r²SCAN gives the (331) face of cubic Laves phase CaPd2 a work function Φ of 3.2 eV.

r²SCAN gives the (01-13) face of Sc3PtCu2 intermetallic [P-3m1, No. 164] a work function Φ of 3.5 eV.

r²SCAN gives the (10-17) surface of La2SnTe [R-3m] a work function Φ of 3.8 eV.

GGA-PBEsol gives the (001) face of ScTiO (scandium titanium oxide) [P4/nmm, No. 129] a work function Φ of 1.6 eV.

r²SCAN predicts that the (111) face of VMo3 intermetallic [Fm-3m, No. 225] has a work function Φ of 3.9 eV.

r²SCAN gives the (0001) surface of ZnNb3S6 [P6322] a work function Φ of 4.6 eV.

r²SCAN gives the (10-10) face of Ti4GeN3 [P63/mmc, No. 194] a work function Φ of 3.1 eV.

r²SCAN predicts that the (10-10) face of Nb2Fe3Co intermetallic [P63/mmc, No. 194] has a work function Φ of 4.3 eV.

r²SCAN predicts that the (10-12) face of Nb4SiC3 MAX phase has a work function Φ of 3.6 eV.

r²SCAN gives the (211) face of tetragonal platinous oxide a work function Φ of 5.9 eV.

r²SCAN gives the (112) surface of CaTa2Al4 [I4/mmm] a work function Φ of 3.9 eV.

r²SCAN predicts that the (331) face of Heusler Co2MnSi [Fm-3m, No. 225] has a work function Φ of 4.3 eV.

r²SCAN predicts that the (131) surface of BaCuSn2 [Cmcm] has a work function Φ of 3.4 eV.

r²SCAN gives the (211) face of YCu4Si2 (yttrium copper silicide) [P42/mnm, No. 136] a work function Φ of 4.2 eV.

r²SCAN gives the (111) face of CoOs3 intermetallic [Pm-3m, No. 221] (non-spin-polarized) a work function Φ of 5.3 eV.

r²SCAN predicts that the (20-1) face of Th5Rh2 intermetallic [C2/c, No. 15] has a work function Φ of 3.3 eV.

r²SCAN predicts that the (110) face of Ca4RhIn intermetallic [C2/c, No. 15] has a work function Φ of 3.3 eV.

r²SCAN gives the (111) surface of Ti3Pt [Pm-3n] a work function Φ of 3.6 eV.

r²SCAN predicts that the (150) surface of Hf3AlC [Cmcm] has a work function Φ of 3.6 eV.

r²SCAN predicts that the (011) face of La4GaTe3 (lanthanum gallium telluride) [P2/c, No. 13] has a work function Φ of 2.9 eV.

DFT-LDA predicts that the (10-10) face of CoRu3 intermetallic [P63/mmc, No. 194] (non-spin-polarized) has a work function Φ of 5.2 eV.

r²SCAN gives the (331) face of ordered W0.25Mo0.75 [Fm-3m, No. 225] a work function Φ of 4.2 eV.

r²SCAN gives the (01-15) surface of Ta7Fe6 [R-3m] a work function Φ of 4.1 eV.

r²SCAN gives the (001) surface of TiTaN [P4/nmm] a work function Φ of 2.8 eV.

r²SCAN predicts that the (100) face of Nb2Co intermetallic [I4/mcm, No. 140] (non-spin-polarized) has a work function Φ of 4.0 eV.

r²SCAN gives the (170) face of CrMnB3 (chromium manganese boride) [Cmcm, No. 63] a work function Φ of 4.7 eV.

r²SCAN gives the (112) surface of Pd4Cu3 [C2/m] a work function Φ of 5.0 eV.

r²SCAN gives the (312) face of Y5Au2 intermetallic [C2/c, No. 15] a work function Φ of 3.1 eV.

r²SCAN predicts that the (01-13) surface of Nb2C [P-3m1] has a work function Φ of 3.8 eV.

r²SCAN gives the (331) face of YZr2Sn intermetallic [Fm-3m, No. 225] a work function Φ of 3.3 eV.

r²SCAN gives the (0001) face of Hf3N (hafnium nitride) [P6322, No. 182] a work function Φ of 4.5 eV.

r2SCAN+rVV10 gives the (112) face of LaPdIn5 intermetallic [P4/mmm, No. 123] a work function Φ of 4.0 eV.